First-principles data

TaReB4 (P-6m2)
functional: r2SCAN
volumetric mass density: 11.76 g cm⁻³
ΔE vs. competing phases: 182 meV/atom
cohesive energy of the solid: 7.13 eV atom⁻¹
N(E_F): 0.19 per eV per atom